First-principles data

1. RbAgC₂ in P4₂/mmc, in the unit cell of CsAgC₂: DFT-PBEsol median photon energy hν for optical transitions 5.475 eV
2. Mg2SiO4 in P-3m1, -1.5% uniaxial strain along [1-100]: DFT (r2SCAN) median photon energy hν for optical transitions 13.29 eV, energy relative to the unstrained structure 1.275 meV atom⁻¹, axial stress under uniaxial loading (tensile positive) -2.415 GPa
3. LiAlSe2 in Fdd2: DFT (LDA) median photon energy hν for optical transitions 5.920 eV
4. Cu₂AlBS₄ in Aem2: DFT-PBEsol median photon energy hν for optical transitions 5.025 eV, total-energy difference E − E(ordered I-4) 42.76 meV atom⁻¹